Calculated properties

crystal  space group  system  method  result  experimental value
Ga3Al5P7As  R3m  +1.5% biaxial strain in the (0001) plane, other dimensions held  DFT-HSE06  theoretical minimum direct band gap 2.436 eV; E_strain 5.489 meV atom⁻¹; mean in-plane stress σ∥ (positive = tensile) 3.039 GPa  -
trigonal Hf3Pt2NiGe3  P3m1  -  DFT-HSE06  theoretical minimum direct band gap 1.776 eV; direction-averaged hole mass mh (harmonic mean) 0.367 m_e  -
3R-Lu2CCl2  -  +2% [1-100] uniaxial strain, lateral dimensions fixed  DFT-r2SCAN  theoretical minimum direct band gap 1.336 eV  -
orthorhombic ordered ScTa0.5Nb0.5O4  Pnc2  pressurized to 12 GPa  DFT-PBEsol  theoretical minimum direct band gap 3.216 eV  -
trigonal InSbSSe2  P3m1  -  HSE12s  theoretical minimum direct band gap 0.886 eV  -
orthorhombic Sc3InGa2N6  Amm2  -  DFT-HSE06  theoretical minimum direct band gap 2.038 eV  -
triclinic As4TeO7  P-1  -  rev-vdW-DF2  theoretical minimum direct band gap 1.275 eV  -
tetragonal Na2MgBr2Cl2  I4/mmm  -  DD-RSH-CAM  theoretical minimum direct band gap 7.089 eV  -
orthorhombic ordered Cu2ZnSi0.5Ge0.5S2Te2  Amm2  -  DFT-HSE06  theoretical minimum direct band gap 0.556 eV  -
trigonal GeSb4Se7  P-3m1  -  DFT-HSE06  theoretical minimum direct band gap 0.371 eV  -
LuSiO  R-3m  -  PBE0-1/3  theoretical minimum direct band gap 2.654 eV; median energy of optical transitions 5.829 eV  -
Ga2PAs  Cm  +3% biaxial strain in the (010) plane  HISS  theoretical minimum direct band gap 1.762 eV  GaP0.5As0.5 (alloy, F-43m): smallest direct gap 2.04 eV (polycrystal, 1e+17 carriers per cm³, 300 K, electroreflectance)
rhombohedral ordered Al0.4Ga0.6P0.8As0.2  R3m  -  r²SCANh  theoretical minimum direct band gap 2.561 eV  -
ZnCd3STe3  P3m1  -  DFT-r2SCAN  theoretical minimum direct band gap 0.461 eV  -
orthorhombic In2Ga3AlAs6  C222  +1.5% isotropic strain within the (001) plane  DFT-HSE06  theoretical minimum direct band gap 0.946 eV; E_strain 3.404 meV atom⁻¹; mean in-plane stress σ∥ (positive = tensile) 1.504 GPa  -
orthorhombic Sn3HfO8  C222  -  vdW-DF2  theoretical minimum direct band gap 1.328 eV  -
orthorhombic ordered In0.25Al0.75P0.75Sb0.25  Pmm2  +2% uniaxial deformation along [001]  GW (G0W0@PBE)  theoretical minimum direct band gap 1.544 eV  -
C2N2S2Se  Pnma  -  r²SCAN+D4  theoretical minimum direct band gap 2.610 eV  -
trigonal ordered Mg0.5Cd0.5S  P3m1  -  evGW0@r²SCAN  theoretical minimum direct band gap 3.642 eV  -
orthorhombic BaPbSn2O6  Amm2  +1% (001) biaxial strain, out-of-plane dimension fixed  DFT-PBEsol  theoretical minimum direct band gap 1.461 eV  -
hexagonal WO3  P6/mmm  [1-100]–[0001] shear strain: +3.38%  GW (G0W0@PBEsol)  theoretical minimum direct band gap 2.144 eV  unstrained WO3 (P21/c): smallest direct gap 3.5 eV (direct optical gap, photoelectrochemical)
MgCu2SnTe4  I-42m  -  r²SCANh  theoretical minimum direct band gap 0.943 eV  -
rhombohedral ordered GeS0.25Te0.75  R3m  -  DFT-HSE06  theoretical minimum direct band gap 0.425 eV  -
triclinic C10H6Cl2N2O4  P-1  +1% isotropic strain within the (001) plane  DFT-r2SCAN  theoretical minimum direct band gap 1.598 eV  -